Simulation summary

With r²SCAN with half a core hole, we obtain for an O atom (neighbours Ga at 1.83 Å (which has 4 O), Zn at 2.03 Å (4 O), Zn at 2.06 Å (4 O), In at 2.30 Å (6 O)) in amorphous In-Ga-Zn oxide (In:Ga:Zn = 1:3:2) (defect-free, quenched sample 5, 1 eV broadening, energy scale calibrated to ZnO's measured peak) (remark: not checked against measurements; a learned potential made the glass) a σ_peak (O K-edge absorption, 1st of 3 peaks) of 1.23 Mb, a X-ray absorption cross-section σ at the 2nd of 3 O K-edge peaks of 1.31 Mb and a σ_abs at the 3rd of 3 O K-edge peaks of 0.44 Mb. Calculations on an O atom (neighbours Ga at 1.87 Å (which has 4 O), Ga at 1.88 Å (5 O), Zn at 1.96 Å (3 O)) in amorphous GaZnO_x (Ga/Zn = 2/1) (quenched, defect-free, sample ID 4, 1 eV broadening applied, energy calibrant: measured ZnO peak) with r²SCAN with a full core hole (remark: not checked against measurements; a learned potential made the glass) yield a σ_peak (O K-edge absorption, 1st of 2 peaks) of 1.25 Mb and a X-ray absorption cross-section σ at the 2nd of 2 O K-edge peaks of 1.00 Mb.